Computed values

4H-SiC in P63mc, Cl on C's site next to N on C's site, 4H polytype, charge -1, spin 1/2, on the hexagonal site of C and the hexagonal site of C, about C1 symmetry, nucleus: Si with 3 C at 1.83 to 1.84 Å and 1 Cl at 2.43 Å, with the most spin | DD-PBE0 on HSE06 geometries (remark: the isotropic part lacks core polarization) | A_iso(²⁹Si): -91.5 MHz | b(²⁹Si) (A∥ = a + 2b): -39.1 MHz